[r2SCAN] Nb₃Ru in #225, Nb-site Mo (MoNb) (next to 8 Nb), site fraction 1/24 (remark: doubtful: the k-mesh, or the interpolation on it, may be too coarse): DOS near EF (about ±0.4 eV) = 0.558 states/eV per atom
[PBEsol] LaYMg₆ in #123: DOS near EF (about ±0.4 eV) = 0.494 states/eV per atom, GH = 27.00 GPa, E_VRH = 66.23 GPa, elastic stiffness coefficient c11 = 87.29 GPa, elastic stiffness coefficient c12 = 4.40 GPa, elastic stiffness coefficient c13 = 30.43 GPa
[mBEEF] NbW2SnS8 in P3m1: DOS near EF (about ±0.4 eV) = 0.228 states/eV per atom
[PBEsol] La2FeIn8 in P4/mmm, Ni substituting for Fe, 1 in 4 (remark: not the ground state; doubtful): DOS near EF (about ±0.4 eV) = 0.521 states/eV per atom, DOS spin polarization near EF = -4.63 %, M_tot per cell = 1.392 Bohr magnetons, largest local magnetic moment (spin contribution) = 1.894 Bohr magnetons
[PBEsol] Cr₈Sn in #139: DOS near EF (about ±0.4 eV) = 0.784 states/eV per atom
[PBEsol] ZrRuSi in #9, neutral Si vacancy (VSi) (next to 6 Ru and 3 Zr), 36-atom host supercell (remark: doubtful: the average over energy may be far from the value at the Fermi level itself, and can even change the other way): DOS near EF (about ±0.4 eV) = 0.433 states/eV per atom
[LDA] Pt3Cu2 in C2/m: DOS near EF (about ±0.4 eV) = 0.799 states/eV per atom
[HSE06] Ca2Ir4NiP3 in P-4m2, Mn substituting for Ir (site 3 of 3), 1 in 12: DOS near EF (about ±0.4 eV) = 0.295 states/eV per atom, DOS spin polarization near EF = -6.09 %, M_tot per cell = 7.003 Bohr magnetons, largest local magnetic moment (spin contribution) = 3.660 Bohr magnetons
[PBEsol] U₂RhC₂ in #139: DOS near EF (about ±0.4 eV) = 1.649 states/eV per atom, DOS spin polarization near EF = 40.78 %, largest local magnetic moment (spin contribution) = 0.635 Bohr magnetons
[r2SCAN] MgPd₂Ga in #123: DOS near EF (about ±0.4 eV) = 0.388 states/eV per atom
[r²SCAN+D3(BJ)] Mo₃VS₃Se₅ in #156, Se-site As (As_Se) (site 4 of 5), site fraction 1/15: DOS near EF (about ±0.4 eV) = 0.284 states/eV per atom, DOS spin polarization near EF = -9.64 %, M_tot per cell = 2.991 Bohr magnetons, largest local magnetic moment (spin contribution) = 1.032 Bohr magnetons
[HSE06] YZr₂Pt₉ in #123, neutral Pt vacancy (VPt) (site 1 of 4), 24-atom host supercell: DOS near EF (about ±0.4 eV) = 0.264 states/eV per atom
[SOGGA] Pt₃Al in #221: DOS near EF (about ±0.4 eV) = 0.574 states/eV per atom
[PBEsol] VWRhPt in Pmmm, Fe substituting for W, 1 in 8: DOS near EF (about ±0.4 eV) = 0.672 states/eV per atom, DOS spin polarization near EF = -2.01 %, M_tot per cell = 1.32 Bohr magnetons, largest local magnetic moment (spin contribution) = 2.404 Bohr magnetons
[PBEsol] Y₂RuIr₃Si₄ in #21, Si-site Al (AlSi) (site 2 of 3), site fraction 1/12: DOS near EF (about ±0.4 eV) = 0.508 states/eV per atom
[r2SCAN] Zr₃NbCo₈ in #160: DOS near EF (about ±0.4 eV) = 1.233 states/eV per atom